Simulation summary

formula; symmetry; theory; remark; result
Ag(001) in contact with LiTaO₃(101̄0); -; r2SCAN+rVV10 with HSE06 band edges; -; electron barrier height 1.49 eV
Fm-3m Al(100) on P42/mnm GeO2(100); -; r2SCAN+rVV10; -; "minimum interfacial distance 1.72 angstrom; interface dipole -1.23 eV"
BaZrO₃ gate dielectric on 4H-SiC; -; r2SCAN with hybrid band edges; a learned potential made the glass; hole tunneling barrier 1.98 eV
Tl2Ge2O7; C2/m; r²SCAN; -; calculated bandgap 1.00 eV
P63/mmc WS2(0001) on R-3m B6As(01-12); -; r2SCAN+rVV10; -; "W_sep 0.541 J/m2; minimum interfacial distance 1.92 angstrom; interface dipole 0.469 eV"
cubic NaF(100)/cubic Li₂Te(111); -; r2SCAN+rVV10 with HSE06 band edges; -; "valence band offset Ev(film) − Ev(substrate) -4.49 eV; conduction band offset Ec(film) − Ec(substrate) 1.43 eV"
cubic KCl(100)/tetragonal BaTiO₃(100); -; r2SCAN+rVV10 with HSE06 band edges; -; "valence band offset Ev(film) − Ev(substrate) -0.551 eV; conduction band offset Ec(film) − Ec(substrate) 2.76 eV"
P4/mbm V3B2(100) on P42/mnm ZnF2(101); -; r2SCAN+rVV10; this method failed a lab check: work of separation; W_sep 2.25 J/m2